RPBE//r2SCAN+rVV10 run on α-cristobalite SiO2(101) with 4.9 Q3 silanols (single Si-OH) per nm², reaction O-VCl3* + H2O → O-VCl2(OH)* + HCl (co-reactant's ligand exchange; following O-H* + VCl4 → O-VCl3* + HCl; the grafted V is bonded to one O and one OH of the surface), lateral cell area of 1.63 nm² (remark: r2SCAN+rVV10 missed its lab check on barriers) finished: E_a (relative to the adsorbed state) = 0.64 eV, E_TS relative to separated reactants = -0.01 eV, E_a,rev (from adsorbed products) = 0.26 eV, overall barrier height, largest energy difference between any state and a later, higher one, counting desorption = 0.64 eV